Computed values

PBEsol gives LuYTl2Te3S (space group Pm) (on the lattice of LaYTl2Te3S) a lowest zone-center optical phonon frequency (negative if imaginary) of 25.07 1/cm.